compound, symmetry, case, theory, calculated band-gap energy [eV]
trigonal ordered BeHg0.5Zn0.5Te2(11-20) surface, #156, 8.3 Å film, r²SCAN, 2.0
monoclinic Sr4Cu2Al3(110) surface, #12, 15.5 Å film, HSEsol, 0.0
trigonal La3Bi2Se(10-10) surface, #164, 3.9 Å film, HSE03, 0.0
trigonal Cu3Ru3Nb2, #164, -, OFR2, 0.0